DFT results

[DFT-r2SCAN] PbCd4S3Se2 (space group C2/m): volume = 22.5 Å³/atom
[r2SCAN+D3(BJ)+SOC] ScZrCu₂Ga₂ intermetallic (space group P6̄m2), in the YZrCu₂Ga₂ lattice: density of states within about 0.2 eV of the Fermi level = 0.692 states/eV per atom
[PBEsol+SOC] DyY₂Si₆ (dysprosium yttrium silicide) (space group R3̄m): density of states within about 0.2 eV of the Fermi level = 0.983 states/eV per atom, largest spin moment on one atom = 4.457 μB, largest orbital moment on one atom, in size = 3.036 μB
[PET-MAD-S 1.6 (machine-learned potential)] LaScV₂O₈ (lanthanum scandium vanadium oxide) (space group I4̄m2): transverse speed of sound in a polycrystal = 3.156 km/s, elastic Debye temperature = 443.5 K
[DFT-PBEsol] BeCu₂GeTe₄ (space group I4̄2m): lowest optical phonon at the zone centre (negative if imaginary) = 58.57 cm⁻¹
[DFT-PBEsol] Ni₂CuIn intermetallic (space group P4/mmm): bulk modulus = 166 GPa
[PET-OMat-S+D3(BJ) (machine-learned potential)] NbTe2Br2 (space group P-1), +4.5% biaxial strain in the (001) plane: lowest optical phonon at the zone centre (negative if imaginary) = 54.61 cm⁻¹
[HISS] Lu₂InSn₃O₆ (lutetium indium tin oxide) (space group C2/m): calculated band gap = 0.00 eV
[DFT-r2SCAN] SrMgZnGa₂ intermetallic (space group I4̄m2): lowest optical phonon at the zone centre (negative if imaginary) = 95.13 cm⁻¹
[PET-MAD-S 1.6+D3(BJ) (machine-learned potential)] SrZnO2 (space group Pnma), at 8 GPa: lowest optical phonon at the zone centre (negative if imaginary) = 47.87 cm⁻¹
[PET-MAD-S 1.6 (machine-learned potential)] Pb₂CdSn₃Se₆ (lead cadmium tin selenide) (space group C2/m) (remark: without LO-TO splitting): highest zone-center phonon frequency = 159 cm-1
[DFT-r2SCAN] hafnium diantimonide (space group P4/nmm): density of states within about 0.2 eV of the Fermi level = 0.353 states/eV per atom